Compound  Case  Functional  Remark  Vertical level above valence band of 4H-SiC (charge +2 to +1) [eV]  Relaxation energy after the vertical transition (charge +2 to +1) [eV]  Vertical level above valence band of 4H-SiC (charge +1 to +2) [eV]  Relaxation energy after the vertical transition (charge +1 to +2) [eV]  Mass-weighted displacement ΔQ between the charge states (+2/+1) [amu^½ Å]
a C vacancy near the interface of SiO2 on 4H-SiC(11-20)  5.3 Å into the 4H-SiC from interface 2, at a site bonded to 4 Si  HSE06  one site in one model; this method missed its lab check  2.12  0.57  0.87  0.67  2.2